Calculated properties

compound  symmetry  case  functional  remark  overall reaction energy, normalised to the number of atoms removed [eV]
bulk GaF3  R-3c  etch reaction GaF3(s) + 3 Hacnac(g) → Ga(acnac)3(g) + 3 HF(g) (acnac = 4-iminopent-2-en-2-olate)  RPBE//r2SCAN+rVV10  only r2SCAN+rVV10 has a lab check's verdict  1.46
F-terminated m-ZrO2(-111) (18.0 F nm⁻²)  -  reaction Zr* + 4 F* + Hdmae(g) → Zr vacancy + ZrF3(dmae)(g) + HF(g) (dmae = 2-dimethylaminoethoxide) at a top Zr atom (originally bonded to 6 F; already out on the surface, 6.4 Å from its lattice site), in a rebuilt form of the surface, 1.33 nm² cell  ωB97M-V//r2SCAN+rVV10  r2SCAN+rVV10 missed its lab check on which materials etch; the surface has many rebuilt forms, and lower ones may exist; the surface is metastable, as it has a lower form  2.22